First-principles data

diamond cubic Si (Fd-3m), ($\mathrm{S_{Si}}$ + $\mathrm{C_{i}}$) complex, charge +1, spin 1/2, about Cs symmetry, nucleus: Si with 1 C at 1.89 Å and 3 Si at 2.35 to 2.43 Å, 1.89 Å from the atom with the most spin by r2SCAN on HSE06 geometries → ∫(ρ↑ − ρ↓) dV over the atom's Voronoi cell 0.005 electrons